Simulation summary

When Ge5SiC4 (Imm2) (at 6 GPa) is calculated with DFT (r2SCAN), the lattice parameter a is 2.994 angstrom, the b lattice parameter is 3.532 angstrom, the c-axis lattice parameter is 25.11 angstrom, the mass density is 5.496 g cm⁻³, the mean nearest-neighbor separation is 1.956 angstrom and the distance from germanium to the closest atom in its first coordination shell is 1.900 angstrom.
We ran DFT (r2SCAN) on V3NbAl2N2 (No. 156) (-1.5% biaxial strain in the (11-20) plane) and found that its out-of-plane strain ε⊥ for the (11-20) orientation is 1.121 %.